{"compound": "alpha-Cr₅Al₈", "method": "PBEsol+DMFT", "largest long-lived d-shell local moment in the paramagnetic state [μB]": 2.075, "maximum short-time (τ = 0) d-shell moment [μB]": 2.812}
{"compound": "orthorhombic NbVO₄", "space_group": "Cmcm, No. 63", "method": "optB88-vdW", "DOS near EF (about ±0.4 eV) [states/eV per atom]": 0.484, "spin polarization around the Fermi energy [%]": 98.81, "max. atomic spin moment ms [μB]": 1.776}